Task: estimate the r2SCAN meta-GGA result for Hf2Co12Si7 in P-6.
Answer: mean Bader basin volume (Hf) 12.9 Å³, mean Bader basin volume (Co) 11.9 Å³ and mean Bader basin volume (Si) 11.3 Å³

Q: What does r²SCAN shifted to the HSE06 gap give for Na₃BO₃ in P2₁/c?
A: The onset of direct absorption at 1 per μm is 5.86 eV, the calculated onset above band gap is 1.03 eV, the onset of direct absorption at 10 per μm is 6.61 eV, the direct absorption at 589 nm is 0.00 per μm and the efficiency of an ideal solar cell 0.5 μm thick by direct absorption is 0.0 %.

Q: What does r²SCAN+rVV10 give for C₁₄H₁₉NO in Pc?
A: The mean Bader charge (C) is 0.07 e, the mean Bader charge (H) is 0.07 e, the mean Bader charge (O) is -1.20 e and the mean Bader charge (N) is -1.09 e.

Q: What does r2SCAN meta-GGA give for ordered Cu₃In₀.₅Ga₀.₅ in Pmm2?
A: The nearest neighbours (Cu–Cu) is 2.53 Å, the nearest neighbours (Cu–Ga) is 2.59 Å and the nearest neighbours (Cu–In) is 2.67 Å.

Task: estimate the r2SCAN meta-GGA result for the La-Y-Co compound LaYCo₁₀ in Pmmm.
Answer: electrons per atom (filled shells, La 5d) 2.6, band centre from the Fermi level (filled shells, La 5d) -2.83 eV, electrons per atom (filled shells, La 4f) 0.2, band centre from the Fermi level (filled shells, La 4f) -1.85 eV, electrons per atom (filled shells, Y 4d) 2.3 and band centre from the Fermi level (filled shells, Y 4d) -2.91 eV

Task: estimate the r2SCAN meta-GGA result for Mg2SnGeP4 in I-4.
Answer: hydrostatic bulk modulus 66.9 GPa

Task: estimate the r2SCAN meta-GGA result for the Hf-Ta-Ru compound Hf₅TaRu₆ in Immm.
Answer: mean interband ε2 from 800 to 2500 nm 28

Q: What does r2SCAN meta-GGA give for the Ta-V-W compound Ta₂VW in Fm3̄m?
A: The reflectance (450 nm) is 49 %, the reflectance (550 nm) is 49 %, the reflectance (633 nm) is 49 % and the reflectance (650 nm) is 50 %.

Q: What does HSE06 hybrid DFT give for BaIrCl6 in C2/c?
A: The calculated least direct gap is 1.25 eV.

Task: estimate the HSE06 hybrid DFT result for Ba₈Hf₃Sb₄O₂₄ in I4/mmm.
Answer: calculated band gap 5.21 eV

Q: What does r²SCAN+rVV10 give for Na₂TlAg₃Cl₆ (sodium thallium silver chloride) in C2/m?
A: The hole mass (along c) is 0.41 m_e, the hole mass (along b) is 0.53 m_e and the hole mass (normal to the bc plane) is 8.1 m_e.

Q: What does r2SCAN meta-GGA give for Hf₃Zr₃CoAs₂ (hafnium zirconium cobalt arsenide) in P6̄2m (remark: metallic, and in good metals electrons carry most of the heat)?
A: The bulk over shear modulus is 1.64, the longitudinal sound speed is 5.04 km/s, the transverse sound speed is 2.92 km/s, the mean sound speed is 3.24 km/s, the Debye temperature is 362 K and the minimum lattice thermal conductivity is 0.85 W/(m K).

Q: What does r²SCAN+rVV10 give for Sb5Se in Imm2?
A: The states at the Fermi level per eV per atom of its element (Sb 5s) is 0.051, the states at the Fermi level per eV per atom of its element (Sb 5p) is 0.46 and the states at the Fermi level per eV per atom of its element (Se 4p) is 0.29.

Q: What does r2SCAN meta-GGA give for Nb₄GeC₂As in P6̄m2?
A: The field gradient Vzz (As) is -4.20 ×10²¹ V/m², the field gradient's asymmetry (As) is 0.00, the quadrupole coupling size (As) is 31.6 MHz and the highest NQR line (As) is 15.8 MHz.

Q: What does r2SCAN meta-GGA give for Rh5Ga3 in Cmmm?
A: The elastic constant (C44) is 91.3 GPa, the elastic constant (C55) is 127 GPa and the elastic constant (C66) is 106 GPa.

Q: What does r²SCAN+rVV10 give for (NH4)4Rh(NO3)Cl6 in R32?
A: The field gradient Vzz (Cl) is 18.1 ×10²¹ V/m², the field gradient's asymmetry (Cl) is 0.08, the quadrupole coupling size (Cl) is 35.8 MHz and the highest NQR line (Cl) is 17.9 MHz.

Q: What does r2SCAN meta-GGA give for the Y-Ag-Zn compound YAgZn₄ in F4̄3m?
A: The absorption of a small sphere in water (400 to 700 nm) is 16 μm²/μm³ and the absorption of a small sphere in water (700 to 1350 nm) is 4.2 μm²/μm³.

Q: What does r2SCAN meta-GGA give for La2CoInGa in P4/mmm?
A: The electrons per atom (filled shells, La 5d) is 2.2, the band centre from the Fermi level (filled shells, La 5d) is -2.19 eV, the electrons per atom (filled shells, La 4f) is 0.2, the band centre from the Fermi level (filled shells, La 4f) is -1.40 eV, the electrons per atom (filled shells, Co 3d) is 8.0 and the band centre from the Fermi level (filled shells, Co 3d) is -2.00 eV.

Task: estimate the r2SCAN meta-GGA result for Bi₂ReO₆ (bismuth rhenium oxide) in Aea2.
Answer: electrons per atom (filled shells, O 2p) 4.9 and band centre from the Fermi level (filled shells, O 2p) -4.70 eV

Q: What does HSE06 hybrid DFT give for CuPt2Te4 in Cmmm?
A: The calculated band gap is 0.00 eV.

Task: estimate the r2SCAN meta-GGA result for the Rh-Ag-Zn compound RhAg₄Zn₅ in P4/mmm.
Answer: volume 15.1 Å³ per atom

Q: What does r²SCAN+rVV10 give for Ta2ReSeS5 in Cm?
A: The calculated band gap is 0.00 eV.

Task: estimate the r2SCAN meta-GGA result for Cs2Be3Se4 in Ibam.
Answer: hole mass (along a) 0.88 m_e, hole mass (along b) 1.2 m_e and hole mass (along c) 6.5 m_e

Q: What does r²SCAN+rVV10 give for Cs₂GeI₂Br₂ in I4/mmm?
A: The nearest neighbours (Ge–Br) is 2.77 Å, the nearest neighbours (Ge–I) is 3.02 Å and the nearest neighbours (Cs–Br) is 3.74 Å.